Simulation summary

[r2SCAN+U+rVV10] NaAgCoBr4 in I-4: effective density of valence states at 300 K = 6.2e+19 per cm³, distance to the next valence band of its spin = 0.54 eV, distance to the valence top of the other spin = 0.06 eV
[DFT-r2SCAN] cubic Cs₂FeCrC₆N₆ in Fm3̄m: effective density of valence states at 300 K = 1.7e+20 per cm³, distance to the next valence band of its spin = 2.63 eV, distance to the valence top of the other spin = 1.22 eV